Simulation summary

When the sublimation Os3(CO)12(s) → Os3(CO)12(g) (molecular crystal, space group P21/c, 4 formula units per primitive cell) is calculated with r2SCAN-D4//rev-vdW-DF2 (remark: the same calculation in rev-vdW-DF2 missed its lab check on differences between like compounds), the sublimation energy at 0 K without ZPE is 125.8 kJ/mol, the enthalpy of sublimation at 298 K is 120.0 kJ/mol and the D4 dispersion contribution to the static sublimation energy is 83.0 kJ/mol.